Simulation summary

Within DFT-PBEsol, C54 TiSi$_{2}$ with Ag substituted on Ti sites at the (011) twin boundary (one solute atom per 1.13 nm², with a the shortest axis and c the longest) (remark: not checked against measurements; the fracture surfaces are metastable) is found to have a Rice-Wang embrittlement energy per solute atom, signed negative for embrittlers and positive for cohesion enhancers, solute at its lowest-energy site on either fracture surface of -1.83 eV.

An O atom (bonded to 1 In, 1 Ga and 2 Zn; 4.00 Å from the defect) at an O vacancy (charge +2; the missing O was bonded to 2 In and 2 Zn; nearest metals Zn at 2.1 Å, In at 2.1 Å, In at 2.5 Å, Zn at 2.7 Å and Zn at 3.3 Å) in amorphous In-Ga-Zn oxide (In:Ga:Zn = 1:1:2) was studied in DFT (r2SCAN) (remark: such values missed their lab check; a learned potential made the glass), where its ¹⁷O QCC (C_Q) equals 3.27 MHz and its asymmetry parameter of the nuclear quadrupole interaction equals 0.32.

Within binary-encounter-Bethe (BEB) theory on Hartree-Fock orbitals with an ωB97M-V threshold, gaseous PtCl2 (name: platinum dichloride) (remark: not checked against measurements; Hartree-Fock's electronic state may differ from DFT's) is found to have a Maxwell-averaged electron ionisation rate coefficient ⟨σv⟩ at T$_{e}$ = 2 eV of 1.4e-16 m³/s, a Maxwell-averaged electron ionisation rate coefficient ⟨σv⟩ at T$_{e}$ = 3 eV of 1.5e-15 m³/s, a Maxwell-averaged electron ionisation rate coefficient ⟨σv⟩ at T$_{e}$ = 5 eV of 1.2e-14 m³/s and a Maxwell-averaged electron ionisation rate coefficient ⟨σv⟩ at T$_{e}$ = 10 eV of 6.9e-14 m³/s.

an adatom of O on the S face on free-standing monolayer MoSSe (Janus 2H) was studied in hybrid DFT (HSE06) (remark: not checked against measurements), where its E^f[D^0] with O$_{2}$(g) as the reservoir equals -0.34 eV.